First-principles data

According to GFN1-xTB (tight binding), B₂NAs [P4̄m2] (at a pressure of 9 GPa) has a V/N of 9.2 Å3/atom.
According to r2SCAN+rVV10, ScGaN₂ [R3̄m] (fixed ScInN₂ cell) has a reciprocal of the direction-averaged inverse hole effective mass of 0.608 mₑ.
At the PET-OMAD-S (machine-learned potential) level, D022 TaAl₃ (biaxial ε∥ = -1.2%, (110) plane) (remark: without LO-TO splitting) shows a highest Γ-point phonon frequency of 369 cm⁻¹.
At the vdW-DF-cx level, Ti₂CGe MAX phase (at a pressure of 6 GPa) (remark: doubtful) shows a mean density of states in a window of roughly ±0.2 eV centred on EF of 0.373 states/eV per atom.